Compound & Space group & Theory & Remark & Mixing enthalpy with respect to Pmm2 Cd4SSe3 and Pmm2 Cd4STe3 [meV per atom] \\
\hline
Cd4SSeTe2 & Pmm2, no. 25 & PBEsol+D3 & doubtful: it includes the strain energy of another functional's geometry & 11.65 \\